CuInMg<sub>2</sub>S<sub>4</sub> (I-42m, #121) by DFT (LDA) → E<sub>f</sub> -1.0 eV/atom
CdHg<sub>2</sub>Te<sub>5</sub>Zn<sub>2</sub> (R3m, #160) by r²SCAN+D3(BJ)-ATM (remark: doubtful: it includes the strain energy of another functional's geometry) → E<sub>f</sub> -0.4 eV/atom
GaAl3AsSb3 (R3m) by r²SCAN+D4+SOC (remark: doubtful: it includes the strain energy of another functional's geometry) → E<sub>f</sub> -0.3 eV/atom
Al<sub>3</sub>Ge<sub>2</sub>Mg<sub>3</sub>Pd (P-62m, #189) by WC (remark: doubtful: it includes the strain energy of another functional's geometry) → E<sub>f</sub> -0.4 eV/atom
BaCuRh<sub>2</sub> (R-3m, #166) by DFT-PBEsol → E<sub>f</sub> 0.0 eV/atom
trinickel boride (R-3c, #167) by DFT-PBEsol → E<sub>f</sub> -0.1 eV/atom [experiment: Ni3B (orthorhombic, Pnma): formation enthalpy = -88.9 kJ/mol (298 K)]
ScLaAl2Si2 (P-3m1) by WC → E<sub>f</sub> -0.6 eV/atom
strontium trisulfide (Aea2, #41) by WC → E<sub>f</sub> -1.1 eV/atom
Sc3Li2Zn (P4/mmm) by MS-PBEl → E<sub>f</sub> 0.0 eV/atom
In<sub>4</sub>SSe<sub>5</sub> (Cm, #8) by rVV10 → E<sub>f</sub> -0.5 eV/atom
AlGaSc<sub>2</sub> (P4/mmm, #123) by PET-OMAD-S (machine-learned potential) → E<sub>f</sub> -0.5 eV/atom
GeH<sub>6</sub>K<sub>2</sub>O<sub>6</sub> (R-3, #148) by DFT (r2SCAN) → E<sub>f</sub> -1.4 eV/atom